{"formula": "calcite CaCO3", "xc": "LAK", "directional harmonic mean hole mass ⟨1/mh*⟩⁻¹ [m_0]": 2.701}